Simulation summary

Crystal; Case; Method; Remark; Defect-induced band shift relative to the Fermi level in cation plane 7 [eV]; Defect-induced band shift relative to the Fermi level in cation plane 8 [eV]
W/o-HfO2/W stack in short circuit ((001)-oriented Pca2_1 film, (110)-oriented metal); 8 cation planes thick, bcc W strained to fit the film, abrupt single-domain model, polarization counted from cubic fluorite, polarized from bottom to top, with one O moved from the film's outermost layer into the electrode at the top interface, one per 79 Å², neutral cell, planes counted from the interface that the polarization points away from; r2SCAN+rVV10; not checked against measurements; -0.14; -0.06